We ran PBEsol+SOC on Ce2Se2BrCl (P-4m2) and found that its DOS within ~0.2 eV of E_F is 2.773 states/eV per atom, its largest single-site spin moment (m_max) is 0.866 Bohr magnetons and its highest atom-resolved orbital moment m_L in absolute value is 1.071 Bohr magnetons. When the cesium magnesium copper arsenide CsMg2Cu2As3 (#47) (1.5 GPa) is calculated with AM05, the DOS within ~0.2 eV of E_F is 0.467 states/eV per atom. When L10 NbIr ([001] axis strained uniaxially by -2%) is calculated with MN12-L, the DOS within ~0.2 eV of E_F is 0.756 states/eV per atom and the Fermi velocity averaged over the Fermi surface is 6.504 10⁵ m/s. When Cu2NiAl3 (P4/mmm) is calculated with HSE06 hybrid DFT, the DOS within ~0.2 eV of E_F is 0.150 states/eV per atom. We ran EV93 on the Ti-Nb-Mo-Ni compound Ti2Nb2MoNi (#99) (biaxially strained by -1.5% in the (110) plane) and found that its DOS within ~0.2 eV of E_F is 1.065 states/eV per atom. When tetragonal CsO2 is calculated with r2SCAN meta-GGA (remark: doubtful: the average over energy may be far from the value at the Fermi level itself, and can even change the other way), the DOS within ~0.2 eV of E_F is 2.309 states/eV per atom. When the Np-Pt compound NpPt (#63) is calculated with optB88-vdW+SOC, the DOS within ~0.2 eV of E_F is 2.745 states/eV per atom, the largest single-site spin moment (m_max) is 3.227 Bohr magnetons and the highest atom-resolved orbital moment m_L in absolute value is 3.262 Bohr magnetons. We ran r2SCAN meta-GGA on SrYFe2O5 (P4/mmm) and found that its DOS within ~0.2 eV of E_F is 0.225 states/eV per atom, its DOS spin polarization near E_F is -59.76 % and its largest single-site spin moment (m_max) is 3.656 Bohr magnetons. When the zirconium ruthenium silicide Zr3Ru2Si4 (#12) is calculated with BLYP, the DOS within ~0.2 eV of E_F is 0.497 states/eV per atom. When the palladium sulfide Pd3S (#63) ([100] axis strained uniaxially by +3%) is calculated with r2SCAN+SOC, the DOS within ~0.2 eV of E_F is 0.374 states/eV per atom. We ran PBEsol+SOC on PuSi (Pm-3m) and found that its DOS within ~0.2 eV of E_F is 2.560 states/eV per atom, its largest single-site spin moment (m_max) is 4.636 Bohr magnetons, its highest atom-resolved orbital moment m_L in absolute value is 2.083 Bohr magnetons and its relative energy vs. the Pnma polymorph is 121.5 meV/atom. We ran r2SCAN+SOC on the In-Mn-Au compound InMnAu2 (#225) and found that its DOS within ~0.2 eV of E_F is 0.336 states/eV per atom, its largest single-site spin moment (m_max) is 4.122 Bohr magnetons and its highest atom-resolved orbital moment m_L in absolute value is 0.013 Bohr magnetons.